Calculated properties

monoclinic Al2GaP3 (space group Cm, #8) by HSE06@PBE -> calculated electronic band gap 2.35 eV
cubic perovskite CoRbF3 by PET-OMat-S (machine-learned potential) -> mean atomic volume 14.6 Å3/atom
BiSbTe3 (space group Cm) by r2SCAN+D3(BJ) -> mean atomic volume 33.9 Å3/atom
Ni3PSn2Cl (space group R3m), +1% uniaxial strain along [11-20] by PBE -> mean atomic volume 17.0 Å3/atom